Σ11 (113) symmetric tilt grain boundary about the [1-10] axis in fluorite CoSi2, with S substituting for Si, solute coverage 2.13 atoms/nm² by r2SCAN → d_min(S-Co) 2.16 Å, d_min(S-Si) 2.18 Å, normal expansion relative to the clean grain boundary -0.02 Å